{"formula": "α-cristobalite SiO2(101) with 4.9 single silanols per nm²", "case": "band of the antisymmetric Si-C stretch of CH3 bonded to Si (mixed with the rock of CH3 bonded to Si; one mode per cell) at the reacting site before the step O-SiMe3* + MgCp2 → O-Mg(C5H5)* + Si(C5H5)Me3 (earlier: SiMe3(NMe2) binds at O-H and loses NMe2 as HNMe2), 1.6 nm² cell", "xc": "r²SCAN+rVV10", "remark": "such values missed their lab check in r2SCAN+rVV10; less sure, as it couples to atoms that were held", "ω_harm [1/cm]": 694, "harmonic wavenumber with deuterium substituted for hydrogen [1/cm]": 558}